We ran ωB97M-V with measured sublimation enthalpies on the reaction W(CO)6(g) + 2 (CH3)2NNH2(g) → W(s) + 3 CH3NCH2(g) + 3 CO2(g) + HCN(g) (remark: this method missed its lab check) and found that its enthalpy of reaction at 298 K is -0.76 eV.
When the reaction Cu(hfac)(cod)(g) + 1/2 CH3CH2OH(g) → Cu(s) + Hhfac(g) + cod(g) + 1/2 CH3CHO(g) (Hhfac: hexafluoroacetylacetone (enol), cod: 1,5-cyclooctadiene, hfac: hexafluoroacetylacetonate) is calculated with ωB97M(2) with measured sublimation enthalpies (remark: the same calculation in ωB97M-V missed its lab check), the enthalpy of reaction at 298 K is 0.83 eV.
We ran CCSD(T) with measured sublimation enthalpies on the reaction Ru(dmpd)2(g) + 13 O3(g) → Ru(s) + 14 CO2(g) + 11 H2O(g) (dmpd: 2,4-dimethylpentadienyl) and found that its enthalpy of reaction at 298 K is -106.02 eV.